Calculated properties

## the gas-phase reaction SiCl3(CH2CH2CH3) + SiH3NHSiH3 → SiCl2(N(SiH3)2)(CH2CH2CH3) + HCl, second reactant: a molecular model of an imide bridge; surface modeled: silicon nitride
CCSD(T)//ωB97X-D3(BJ) results
remark: not checked against measurements
reaction enthalpy at 298 K: 12.2 kJ/mol

## HfSi (space group Pnma), interstitial Si
PBEsol + dilute-defect thermodynamics results
remark: not checked against measurements
effective formation energy at low temperature (stoichiometric crystal): 4.60 eV

## 4H-silicon carbide (space group P6₃mc, No. 186), Y replacing Si, 4H polytype, charge 0, spin 1/2, on the quasi-cubic site of Si, about Cs symmetry, nucleus: Si with 4 C at 1.86 to 1.91 Å, 1.88 Å from the atom with the most spin, mean of 3 alike
HSE06 hybrid DFT results
remark: the isotropic part lacks core polarization
isotropic ²⁹Si hyperfine coupling a: 25.6 MHz
axial ²⁹Si hyperfine coupling b (A∥ = a + 2b): 0.50 MHz

## a-InGaZnO₄ obtained at a quenching rate of 270 K ps⁻¹, O atom (neighbours Ga at 1.84 Å (which has 4 O), Zn at 1.98 Å (4 O), Zn at 2.15 Å (4 O), In at 2.20 Å (5 O)), quenched, defect-free, sample ID 2
r²SCAN ΔSCF results
remark: not checked against measurements; a learned potential made the glass
core-level O 1s binding-energy shift (relative to its element's mean in the defect-free film): 0.35 eV